Relaxed structures from a DFT study of interstitial O near the interface of amorphous Al2O3 on amorphous InGaZn4O7

They can include metastable forms and reference structures, such as a clean host or a free molecule. Learned potentials proposed many of the starting structures, and made any amorphous part.

A periodic cell (Al52Ga11In11O156Zn44, charge -2), relaxed in r2SCAN:
274
Lattice="11 0 0 0 11 0 0 0 25.5228" pbc="T T T"
O 5.514 3.906 0.147
Zn 3.563 4.412 0.067
Zn 0.55 1.333 0.245
O 8.54 7.733 0.151
Al 10.648 4.576 0.367
Zn 2.186 6.996 0.438
Zn 5.062 8.621 0.375
Ga 6.622 0.479 0.507
Zn 10.478 7.887 0.479
O 6.987 9.708 0.574
In 7.512 5.774 0.674
O 3.183 8.856 0.787
Zn 8.6 2.267 1.425
O 2.972 5.606 1.445
O 5.968 7.19 1.402
O 3.963 1.829 1.66
O 10.399 1.519 1.825
O 7.727 3.936 2.046
O 6.859 1.337 2.108
O 10.833 4.46 2.145
O 0.867 7.589 2.081
In 7.729 8.417 2.131
In 5.673 3.166 2.289
Zn 4.454 6.495 2.409
O 8.608 6.532 2.505
Zn 1.344 5.66 2.62
Zn 2.366 8.89 2.669
Zn 10.725 10.87 2.822
Ga 3.057 0.942 3.037
O 9.541 9.317 2.967
O 1.679 10.677 2.982
Zn 0.319 2.75 3.177
O 4.864 4.851 3.339
In 8.925 4.786 3.626
Zn 10.529 7.683 3.564
O 3.797 7.896 3.631
O 6.963 9.562 3.669
Zn 6.343 0.587 3.838
O 2.164 2.426 3.768
O 4.42 10.951 3.782
O 5.457 2.458 4.418
Zn 5.238 8.985 4.449
O 1.932 5.461 4.478
Ga 8.667 9.996 4.63
O 10.171 3.325 4.701
In 3.402 3.834 4.723
O 10.302 0.141 4.799
Zn 5.745 5.767 4.834
O 0.973 8.4 4.839
O 9.936 6.334 5
Zn 2.623 7.268 5.103
O 7.563 5.009 5.271
Zn 1.054 10.35 5.269
O 7.685 0.433 5.352
Zn 4.371 0.65 5.635
O 6.381 7.404 5.567
In 0.342 4.806 5.789
Zn 9.459 1.609 5.876
Ga 8.161 6.859 5.908
O 8.939 8.667 5.887
O 2.522 0.316 6.136
O 4.681 4.676 6.109
In 6.479 3.262 6.179
O 5.031 9.799 6.222
In 10.815 7.995 6.61
O 1.906 3.597 6.664
O 3.323 7.724 6.839
Zn 6.658 10.808 6.909
Zn 1.554 1.68 6.996
O 5.458 1.479 7.075
O 8.229 2.475 7.14
Zn 5.406 8.147 7.226
Zn 2.987 9.654 7.314
O 0.612 6.21 7.449
O 0.881 9.571 7.408
O 10.749 1.501 7.583
O 8.719 6.827 7.743
Zn 4.708 5.13 7.986
O 6.272 4.038 8.238
Zn 2.39 6.82 8.233
O 6.779 9.618 8.426
Zn 9.726 2.898 8.501
Ga 2.014 3.854 8.527
Zn 4.256 1.207 8.565
O 5.616 6.771 8.555
Zn 0.096 10.857 8.612
Zn 7.009 2.32 8.758
Zn 7.326 5.627 8.832
O 2.61 2.148 8.945
Zn 10.275 5.731 8.917
O 3.9 10.32 8.934
In 8.386 8.495 9.096
O 3.155 5.136 9.166
O 0.44 4.018 9.437
O 8.826 4.483 9.36
O 9.561 10.132 9.688
O 5.703 1.403 9.946
O 2.41 7.731 9.882
O 8.592 2.043 10.053
Zn 5.73 10.24 10.061
O 10.462 7.136 10.262
O 1.19 10.982 10.256
O 7.553 7.11 10.437
Zn 5.554 7.309 10.4
In 2.873 9.63 10.668
Ga 8.597 0.374 10.797
In 2.151 1.721 10.994
Ga 8.448 3.683 11.08
Ga 1.106 7.262 11.052
Zn 3.493 5.136 11.199
O 4.79 8.869 11.269
Ga 5.436 2.486 11.383
O 6.628 3.911 11.355
Zn 0.428 4.413 11.373
Zn 10.818 9.987 11.378
O 7.197 10.394 11.353
O 3.748 3.219 11.638
Zn 9.007 6.954 11.718
O 3.464 0.322 11.848
O 9.622 4.937 11.86
O 4.955 6.163 11.956
O 1.201 8.812 12.048
O 1.724 5.783 12.072
O 9.8 0.409 12.188
O 0.732 2.676 12.207
Zn 6.494 5.323 12.747
O 9.398 8.625 12.699
O 8.448 2.621 12.856
Zn 4.75 7.863 12.98
Zn 7.758 9.599 13.005
O 5.635 1.618 13.131
Ga 10.173 1.975 13.132
Al 4.121 0.546 13.434
O 8.003 6.224 13.633
Zn 0.04 8.571 13.676
Zn 9.672 5.277 13.795
Zn 4.27 3.297 13.943
O 3.024 7.544 13.889
Al 2.01 6.084 14.012
Ga 7.097 2.439 14.074
O 6.352 8.344 14.128
Zn 1.559 2.669 14.156
O 2.681 4.429 14.243
O 0.225 6.653 14.249
O 3.191 1.669 14.321
O 6.164 4.084 14.306
O 10.443 3.692 14.435
O 4.245 10.004 14.367
O 0.165 1.244 14.457
O 7.234 10.659 14.599
O 1.251 9.62 14.841
Al 7.582 7.317 14.967
Al 2.878 8.929 14.952
Al 5.821 9.786 15.263
Al 0.364 10.972 15.562
O 7.81 1.908 15.723
O 9.074 7.737 15.885
Al 8.148 0.199 15.969
Al 5.872 4.804 16.013
O 4.329 5.71 15.977
O 1.846 6.038 16.009
O 9.706 10.379 15.96
O 4.57 3.269 16.122
Al 10.71 3.704 16.14
Al 2.959 4.427 16.127
Al 0.195 6.691 16.073
O 6.773 6.423 16.229
O 1.459 3.236 16.261
O 5.366 0.206 16.57
O 10.139 5.37 16.634
O 3.202 8.44 16.605
O 6.476 8.977 16.722
O 7.43 4.211 16.898
Al 9.737 8.926 16.972
O 0.89 0.502 17.079
Al 4.831 1.836 17.106
O 0.35 8.192 17.083
O 9.815 2.766 17.317
Al 7.887 2.578 17.435
Al 3.479 6.495 17.375
Al 1.617 1.971 17.524
Al 8.536 5.439 17.518
O 7.794 0.129 17.75
Al 6.393 7.496 17.79
O 3.283 1.532 17.925
O 3.053 4.731 17.907
Al 1.945 8.682 17.856
Al 6.101 10.318 18.006
O 6.17 2.415 18.153
O 5.005 6.564 18.412
O 7.762 6.64 18.567
O 2.418 7.202 18.626
O 9.452 9.394 18.665
O 1.093 2.939 18.902
O 2.282 10.066 18.87
Al 10.253 3.181 19.114
O 9.165 4.612 19.065
O 5.902 8.859 19.052
O 8.687 2.005 19.174
Al 8.944 0.077 19.262
O 5.15 0.232 19.347
Al 3.376 0.414 19.304
Al 2.561 4.173 19.474
Al 6.004 3.014 19.839
O 3.951 3.097 20.078
O 6.462 4.738 20.078
O 1.141 5.263 20.062
Al 5.174 5.93 20.056
O 0.736 8.433 20.115
Al 10.01 8.482 20.064
O 10.639 0.278 20.208
Al 8.16 5.619 20.158
O 7.743 2.318 20.264
Al 2.039 6.943 20.333
Al 1.196 10.161 20.417
O 9.34 6.977 20.463
O 7.756 10.704 20.545
O 3.553 5.589 20.628
Al 5.003 8.666 20.569
O 2.423 0.464 20.817
Al 6.154 0.394 20.943
O 10.539 3.033 20.924
O 3.279 8.338 20.985
O 5.825 7.181 21.167
O 5.722 2.052 21.324
Al 0.599 4.347 21.437
O 9.544 9.173 21.641
O 5.239 10.025 21.642
Al 10.72 1.43 21.67
Al 4.106 2.661 21.855
O 2.216 3.723 22.049
O 8.381 5.545 22.029
O 1.811 6.629 22.134
Al 9.025 7.282 22.193
Al 8.403 10.436 22.235
O 0.906 10.101 22.348
O 9.23 1.086 22.521
Al 3.285 5.341 22.525
Al 2.292 0.335 22.63
O 4.672 4.107 22.819
Al 2.954 8.061 22.76
O 6.836 0.297 22.94
O 3.856 1.173 22.865
O 1.014 1.646 22.935
O 10.793 4.775 22.965
O 7.618 7.961 22.967
Al 5.961 7.223 23.065
O 4.198 6.832 23.152
Al 8.944 4.565 23.346
O 10.432 7.475 23.269
O 7.539 3.37 23.376
Al 10.605 9.293 23.392
Al 5.016 10.555 23.38
Al 7.879 1.649 23.523
O 3.224 9.817 23.475
Al 0.816 6.346 23.681
Al 1.607 3.281 23.807
O 8.954 9.922 23.899
Al 6.019 4.217 23.975
O 2.248 5.093 24.078
O 5.734 8.863 24.076
O 6.532 5.88 24.164
O 1.926 7.843 24.236
Al 7.681 8.87 24.56
O 2.983 2.775 24.794
Al 2.102 9.556 25.02
O 5.04 0.396 25.058
O 0.362 3.159 25.125
O 9.052 4.727 25.116
O 0.283 9.511 25.09
O 7.981 1.456 25.249
O 2.154 0.33 25.406
O 0.312 6.137 25.432
Al 3.61 1.351 25.514

A periodic cell (Al52Ga11In11O156Zn44, charge -1, net moment 1 μB), relaxed in r2SCAN:
274
Lattice="11 0 0 0 11 0 0 0 25.5228" pbc="T T T"
Zn 3.525 4.419 0.043
O 5.443 3.829 0.102
Zn 0.668 1.456 0.202
O 8.55 7.728 0.201
Al 10.593 4.621 0.387
Zn 2.241 6.986 0.399
Zn 5.097 8.667 0.407
Ga 6.634 0.499 0.499
Zn 10.505 7.874 0.474
In 7.502 5.82 0.646
O 7.004 9.722 0.595
O 3.217 8.853 0.806
Zn 8.648 2.288 1.365
O 6.005 7.199 1.444
O 4.053 1.753 1.505
O 2.99 5.626 1.46
O 10.463 1.572 1.822
O 7.753 3.985 2.013
O 6.924 1.351 2.111
O 0.88 7.588 2.123
In 7.754 8.448 2.131
In 5.686 3.143 2.196
O 10.819 4.485 2.169
Zn 4.462 6.512 2.397
Zn 1.353 5.686 2.589
O 8.707 6.614 2.613
Zn 2.37 8.882 2.635
Zn 10.721 10.886 2.718
Ga 3.115 0.943 2.872
O 9.556 9.364 2.943
O 1.693 10.689 2.977
Zn 0.358 2.76 3.167
O 4.903 4.85 3.284
Zn 10.472 7.664 3.533
In 8.949 4.792 3.616
O 3.806 7.902 3.634
O 2.23 2.428 3.672
O 6.97 9.585 3.661
Zn 6.323 0.614 3.83
O 4.404 10.983 3.778
O 5.493 2.499 4.345
O 1.971 5.445 4.449
Zn 5.285 8.941 4.43
In 3.462 3.815 4.621
Ga 8.679 10.028 4.594
O 10.223 3.348 4.707
O 10.311 0.176 4.757
Zn 5.771 5.727 4.8
O 0.95 8.395 4.844
O 9.973 6.295 5.053
Zn 2.619 7.284 5.081
Zn 1.087 10.359 5.057
O 7.693 0.448 5.345
O 7.585 4.987 5.259
O 6.375 7.362 5.553
Zn 4.28 0.51 5.651
In 0.395 4.813 5.751
O 8.947 8.643 5.787
Zn 9.457 1.579 5.9
Ga 8.156 6.852 5.895
O 4.659 4.652 6.064
O 2.431 0.21 6.165
In 6.459 3.218 6.157
O 5.083 9.759 6.181
O 1.844 3.551 6.641
In 10.784 7.966 6.591
O 3.283 7.719 6.832
Zn 6.649 10.811 6.891
O 5.382 1.456 6.995
Zn 1.538 1.623 7.03
O 8.213 2.462 7.139
Zn 5.368 8.154 7.228
O 0.598 6.163 7.421
Zn 2.815 9.59 7.407
O 10.717 1.473 7.588
O 0.805 9.427 7.578
O 8.745 6.883 7.723
Zn 4.694 5.126 7.946
O 6.263 4.045 8.181
Zn 2.358 6.796 8.227
O 6.774 9.627 8.415
Zn 9.726 2.87 8.539
Ga 1.998 3.825 8.503
O 5.607 6.762 8.524
Zn 4.261 1.184 8.557
Zn 0.062 10.839 8.637
Zn 7.02 2.371 8.785
Zn 7.314 5.631 8.828
O 2.576 2.103 8.869
Zn 10.257 5.729 8.924
O 3.868 10.298 8.904
O 3.135 5.117 9.103
In 8.365 8.509 9.133
O 8.804 4.477 9.334
O 0.414 4.007 9.395
O 9.516 10.153 9.687
O 5.711 1.412 9.912
O 2.409 7.704 9.869
O 8.581 2.058 10.076
Zn 5.71 10.233 10.063
O 10.441 7.15 10.232
O 1.179 10.982 10.255
O 7.538 7.086 10.407
Zn 5.53 7.278 10.388
In 2.858 9.612 10.673
Ga 8.563 0.383 10.818
In 2.161 1.708 10.974
Ga 1.085 7.268 11.036
Ga 8.433 3.697 11.105
Zn 3.475 5.123 11.213
O 4.781 8.847 11.234
O 6.613 3.917 11.34
Ga 5.419 2.485 11.377
Zn 0.413 4.411 11.36
Zn 10.79 9.995 11.393
O 7.173 10.386 11.352
O 3.714 3.197 11.459
Zn 8.979 6.962 11.728
O 3.519 0.322 11.782
O 9.612 4.956 11.834
O 4.949 6.148 11.942
O 1.704 5.778 12.032
O 1.197 8.82 12.013
O 0.718 2.672 12.136
O 9.782 0.434 12.18
O 9.398 8.671 12.619
Zn 6.474 5.31 12.781
O 8.463 2.667 12.903
Zn 4.75 7.861 12.979
Zn 7.734 9.597 13.024
O 5.646 1.642 13.119
Ga 10.186 1.993 13.118
Al 4.13 0.55 13.393
O 8.007 6.26 13.605
Zn 0.009 8.605 13.664
Zn 9.673 5.313 13.793
O 3.016 7.559 13.862
Al 2.009 6.094 14.009
Ga 7.12 2.425 14.138
Zn 1.562 2.732 14.132
Zn 4.323 3.264 14.084
O 6.353 8.358 14.084
O 3.172 1.688 14.222
O 2.741 4.451 14.2
O 0.22 6.708 14.209
O 6.19 4.08 14.336
O 4.232 10.014 14.324
O 0.188 1.287 14.427
O 10.58 3.791 14.388
O 7.225 10.66 14.613
O 1.238 9.652 14.774
Al 2.857 8.95 14.929
Al 7.574 7.347 14.97
Al 5.784 9.802 15.264
Al 0.379 0.01 15.532
O 7.784 1.893 15.801
O 9.059 7.861 15.833
O 1.82 6.028 15.944
Al 8.126 0.185 16.011
O 4.343 5.72 15.984
Al 0.206 6.763 16.044
O 9.73 10.456 15.977
Al 10.797 3.825 16.113
Al 2.969 4.459 16.119
Al 5.898 4.807 16.061
O 1.52 3.249 16.246
O 4.579 3.259 16.155
O 6.805 6.409 16.212
O 5.337 0.204 16.559
O 10.137 5.47 16.611
O 3.181 8.477 16.584
O 6.325 8.901 16.687
O 7.418 4.194 16.937
O 1.009 0.484 17.023
Al 9.761 8.986 16.973
O 0.379 8.245 17.055
Al 4.87 1.83 17.172
O 9.849 2.93 17.216
Al 3.514 6.519 17.399
Al 1.664 1.97 17.515
Al 7.938 2.582 17.546
Al 8.572 5.376 17.551
O 7.729 10.926 17.738
Al 6.406 7.455 17.791
O 3.021 4.782 17.887
Al 1.964 8.749 17.872
O 3.317 1.56 18.002
Al 6.049 10.246 17.991
O 6.17 2.425 18.241
O 5.035 6.502 18.416
O 7.775 6.593 18.57
O 2.45 7.253 18.624
O 9.544 9.402 18.682
O 1.093 2.93 18.887
O 2.306 10.106 18.942
O 8.895 1.794 18.991
Al 10.214 3.055 19.067
O 9.139 4.537 19.097
O 5.918 8.798 19.053
Al 8.913 0.048 19.238
O 5.176 0.18 19.34
Al 3.42 0.432 19.388
Al 2.502 4.181 19.417
Al 5.833 2.979 19.952
O 3.882 3.193 20.102
O 1.16 5.285 20.066
Al 5.192 5.923 20.084
Al 10.062 8.495 20.096
O 6.444 4.694 20.154
Al 8.162 5.597 20.17
O 0.788 8.426 20.169
O 10.759 0.214 20.327
Al 2.08 6.972 20.34
O 9.349 6.985 20.462
Al 1.278 10.15 20.516
O 7.263 2.062 20.64
Al 5.055 8.69 20.588
O 7.809 10.565 20.566
O 3.562 5.662 20.666
Al 6.256 0.457 20.92
O 10.524 3.026 20.905
O 2.544 0.467 20.962
O 3.319 8.381 20.995
O 5.858 7.18 21.191
O 5.318 1.881 21.426
Al 0.577 4.338 21.395
Al 10.706 1.436 21.66
O 9.625 9.134 21.712
O 5.312 10.043 21.66
Al 3.856 2.72 21.929
O 8.422 5.53 22.04
O 2.18 3.72 22.084
O 1.826 6.668 22.149
Al 9.063 7.273 22.199
Al 8.457 10.413 22.243
O 9.242 1.07 22.53
Al 3.286 5.409 22.531
O 1.014 10.021 22.476
Al 2.267 0.36 22.767
Al 2.978 8.116 22.755
O 4.612 4.13 22.858
O 6.888 0.266 22.977
O 0.936 1.656 22.972
O 10.84 4.74 22.976
O 7.659 7.916 23.006
Al 5.987 7.203 23.068
O 3.616 1.428 23.246
O 4.212 6.876 23.177
O 10.438 7.439 23.332
O 7.542 3.373 23.4
Al 8.966 4.549 23.353
Al 10.637 9.264 23.435
Al 5.169 10.427 23.409
Al 7.897 1.645 23.506
O 3.341 9.828 23.506
Al 0.844 6.36 23.685
Al 1.441 3.345 23.819
O 8.991 9.906 23.936
Al 6.002 4.199 23.953
O 2.249 5.127 24.085
O 5.808 8.814 24.122
O 6.498 5.861 24.2
O 1.958 7.864 24.245
Al 7.722 8.857 24.571
O 5.096 0.366 25.014
Al 2.129 9.549 25.02
O 2.599 2.833 25.106
O 0.102 3.178 25.072
O 9.026 4.834 25.113
Al 3.615 1.406 25.211
O 7.997 1.473 25.245
O 0.304 9.468 25.16
O 2.163 0.312 25.338
O 0.352 6.136 25.466

A periodic cell (Al52Ga11In11O156Zn44), relaxed in r2SCAN:
274
Lattice="11 0 0 0 11 0 0 0 25.5228" pbc="T T T"
Zn 3.564 4.42 0.04
Al 3.616 1.369 0.057
Zn 0.545 1.344 0.23
O 5.518 3.915 0.179
O 8.543 7.756 0.187
Al 10.681 4.583 0.351
Zn 2.216 6.996 0.413
Zn 5.077 8.667 0.41
Ga 6.645 0.521 0.525
Zn 10.497 7.907 0.463
O 6.988 9.746 0.605
In 7.539 5.817 0.669
O 3.193 8.867 0.801
O 2.983 5.61 1.442
O 5.999 7.208 1.441
Zn 8.617 2.32 1.479
O 3.941 1.889 1.713
O 10.423 1.566 1.856
O 6.859 1.383 2.138
O 7.746 3.998 2.087
O 10.85 4.473 2.14
O 0.867 7.603 2.094
In 7.737 8.454 2.139
In 5.682 3.207 2.291
Zn 4.452 6.522 2.394
Zn 1.349 5.697 2.596
O 8.698 6.609 2.574
Zn 2.351 8.908 2.654
Zn 10.726 10.898 2.819
O 9.535 9.372 2.959
O 1.67 10.69 3.031
Ga 3.043 0.959 3.063
Zn 0.337 2.786 3.181
O 4.861 4.886 3.342
Zn 10.476 7.688 3.54
O 3.787 7.913 3.628
In 8.941 4.831 3.655
O 6.944 9.584 3.669
O 2.16 2.442 3.813
O 4.405 10.982 3.809
Zn 6.311 0.618 3.853
O 5.462 2.511 4.404
O 1.947 5.466 4.454
Zn 5.245 8.969 4.453
Ga 8.646 10.021 4.611
O 10.2 3.375 4.713
In 3.422 3.847 4.696
O 10.282 0.168 4.803
Zn 5.731 5.771 4.849
O 0.923 8.374 4.842
O 9.955 6.305 5.05
Zn 2.602 7.299 5.087
O 7.558 5.029 5.284
Zn 1.007 10.317 5.272
O 7.665 0.445 5.357
O 6.357 7.402 5.58
Zn 4.323 0.579 5.678
In 0.379 4.829 5.763
O 8.93 8.644 5.799
Zn 9.444 1.584 5.915
Ga 8.13 6.872 5.928
O 4.655 4.674 6.111
O 2.472 0.274 6.151
In 6.46 3.254 6.184
O 5.029 9.778 6.214
O 1.86 3.592 6.647
In 10.758 7.951 6.613
O 3.287 7.72 6.831
Zn 6.641 10.802 6.906
O 5.423 1.472 7.047
Zn 1.546 1.661 7.011
O 8.221 2.489 7.131
Zn 5.391 8.167 7.258
O 0.595 6.174 7.432
O 0.814 9.533 7.395
Zn 2.907 9.62 7.353
O 10.732 1.494 7.58
O 8.761 6.901 7.742
Zn 4.7 5.127 7.993
O 6.265 4.041 8.217
Zn 2.371 6.8 8.225
O 6.757 9.586 8.395
Zn 9.732 2.88 8.531
Ga 2.005 3.837 8.514
O 5.619 6.76 8.545
Zn 4.258 1.192 8.575
Zn 0.092 10.844 8.613
Zn 7.013 2.346 8.776
O 2.577 2.112 8.868
Zn 7.32 5.626 8.856
Zn 10.263 5.732 8.945
O 3.872 10.305 8.916
O 3.132 5.129 9.129
In 8.348 8.511 9.182
O 8.813 4.475 9.339
O 0.416 4.011 9.389
O 9.556 10.136 9.643
O 5.718 1.381 9.926
O 2.368 7.728 9.851
O 8.581 2.041 10.046
Zn 5.698 10.22 10.05
O 1.177 10.958 10.245
O 10.454 7.146 10.254
O 7.548 7.059 10.434
Zn 5.542 7.269 10.406
In 2.858 9.603 10.675
Ga 8.586 0.361 10.764
In 2.156 1.689 10.962
Ga 8.443 3.678 11.093
Ga 1.096 7.258 11.063
Zn 3.481 5.1 11.221
O 4.777 8.836 11.239
O 6.618 3.893 11.341
O 7.238 10.277 11.254
Ga 5.413 2.473 11.369
Zn 0.438 4.402 11.351
Zn 10.797 9.964 11.4
O 3.709 3.176 11.461
Zn 9.006 6.924 11.743
O 3.501 0.307 11.794
O 9.639 4.926 11.831
O 4.949 6.13 11.944
O 1.726 5.762 12.044
O 1.22 8.809 12.046
O 0.731 2.662 12.123
O 9.769 0.409 12.155
O 9.442 8.636 12.629
Zn 6.469 5.282 12.77
O 8.485 2.658 12.856
Zn 4.748 7.841 12.971
Zn 7.776 9.565 12.971
O 5.647 1.61 13.095
Ga 10.206 1.966 13.086
Al 4.131 0.52 13.396
O 8.024 6.189 13.578
Zn 0.045 8.573 13.696
Zn 9.689 5.223 13.789
O 3.038 7.508 13.89
Al 2.024 6.046 14.027
O 6.383 8.335 14.039
Ga 7.122 2.419 14.065
Zn 1.583 2.683 14.145
Zn 4.317 3.228 14.115
O 2.738 4.402 14.236
O 0.229 6.648 14.204
O 0.247 1.203 14.336
O 3.198 1.638 14.277
O 6.168 4.047 14.337
O 4.25 9.972 14.323
O 10.586 3.694 14.408
O 7.245 10.664 14.529
O 1.281 9.61 14.846
Al 7.575 7.285 14.915
Al 2.893 8.898 14.951
Al 5.835 9.782 15.197
Al 0.394 10.994 15.52
O 7.864 1.925 15.686
O 9.02 7.802 15.807
Al 8.206 0.222 15.864
O 9.739 10.375 15.853
O 4.342 5.664 16.044
O 1.821 5.98 15.973
Al 0.184 6.67 16.025
Al 10.812 3.712 16.134
Al 5.903 4.76 16.061
O 6.761 6.372 16.146
O 4.557 3.2 16.2
Al 2.968 4.422 16.183
O 1.545 3.208 16.316
O 5.404 0.168 16.515
O 10.146 5.366 16.583
O 3.175 8.395 16.613
O 6.391 8.91 16.634
Al 9.714 8.953 16.919
O 0.796 0.612 17.028
O 7.391 4.119 16.997
O 0.289 8.151 17.019
Al 4.811 1.723 17.145
O 9.821 2.892 17.273
Al 3.521 6.529 17.419
Al 7.938 2.448 17.518
O 7.832 0.163 17.632
Al 1.682 1.923 17.609
Al 8.644 5.224 17.573
Al 6.535 7.438 17.703
Al 1.845 8.606 17.795
Al 6.254 10.26 17.902
O 3.312 1.315 18.021
O 3.092 4.753 17.971
O 6.143 2.312 18.222
O 5.043 6.731 18.427
O 7.833 6.501 18.464
O 2.321 7.156 18.612
O 9.461 9.48 18.613
O 1.92 10.036 18.753
O 1.115 2.927 18.953
O 6.555 8.845 19.008
O 8.774 1.936 19.137
Al 10.206 3.058 19.131
Al 8.992 0.189 19.241
O 9.216 4.571 19.176
O 5.218 0.003 19.285
Al 3.382 10.937 19.266
Al 2.488 4.191 19.5
Al 5.704 3.157 19.689
O 6.398 4.761 20.023
Al 5.138 6.027 20.046
Al 9.85 8.547 20.046
O 3.875 8.995 19.965
O 3.928 3.163 20.108
O 1.069 5.27 20.09
Al 8.136 5.623 20.137
O 0.557 8.346 20.157
O 10.649 0.252 20.284
Al 1.826 6.937 20.296
Al 5.583 8.78 20.439
Al 1.103 10.077 20.425
O 9.133 7.075 20.462
O 3.534 5.653 20.63
O 7.799 10.885 20.576
O 2.475 0.259 20.774
Al 6.145 0.422 20.831
O 2.939 8.451 20.936
O 10.532 2.994 20.971
O 5.902 2.122 21.115
O 5.88 7.205 21.172
Al 0.54 4.329 21.448
Al 10.759 1.406 21.703
O 9.466 9.216 21.669
O 5.48 9.997 21.696
Al 4.256 2.654 21.829
O 2.18 3.787 22.041
O 8.375 5.54 22.035
O 1.804 6.701 22.138
Al 8.988 7.303 22.207
Al 8.399 10.54 22.268
O 0.902 10.073 22.388
Al 2.365 0.295 22.549
Al 3.27 5.371 22.482
O 9.268 1.151 22.599
O 3.982 1.142 22.725
O 4.703 4.112 22.804
Al 2.935 8.113 22.788
O 1.116 1.617 22.918
O 10.784 4.817 22.983
O 7.609 7.942 23.04
O 6.862 0.395 23.059
O 4.191 6.891 23.09
Al 5.95 7.258 23.095
O 10.41 7.497 23.281
O 7.544 3.4 23.427
Al 8.954 4.589 23.356
Al 10.583 9.315 23.401
Al 5.108 10.605 23.389
O 3.261 9.857 23.479
Al 7.933 1.698 23.616
Al 0.806 6.371 23.67
Al 1.665 3.268 23.773
O 8.943 9.957 23.931
Al 6.021 4.236 24
O 2.285 5.119 24.077
O 5.739 8.893 24.122
O 6.482 5.907 24.216
O 1.927 7.882 24.258
Al 7.68 8.899 24.583
O 3.051 2.755 24.745
Al 2.103 9.593 25.035
O 5.047 0.441 25.093
O 0.41 3.167 25.107
O 9.067 4.744 25.14
O 0.279 9.544 25.116
O 8.043 1.497 25.335
O 0.334 6.154 25.435
O 2.169 0.343 25.512
